DFT results

crystal & space group & case & method & result \\
\hline
Rb$_4$SnO$_3$ & Pbca & K replacing Sn (K$_{Sn}$) & the study of a defect (r2SCAN+rVV10, against HSE06's band edges, with one trapped carrier's self-interaction removed) & formation energy of the defect with the Fermi level at mid-gap, under growth conditions that favour it 1.02 eV \\
Zr$_3$Ru$_3$Ge$_2$B & P-62m & - & DFT-r2SCAN & ħω_p (minimum over directions) 1.34 eV; maximum plasma frequency over all directions 5.81 eV; plasma frequency ω$_p$ along a 1.34 eV; ω$_p$,b 1.34 eV; c-axis plasma frequency 5.81 eV; rms group velocity of electrons at the Fermi energy 4.58 10⁵ m/s \\
SiSe2 & Ibam & (110) surface & r2SCAN+rVV10 & surface formation energy 0.12 J/m² \\
AgZnInTe$_3$ & C222$_1$ & - & r2SCAN+rVV10 & rigidity modulus 17 GPa; tensile modulus 45 GPa \\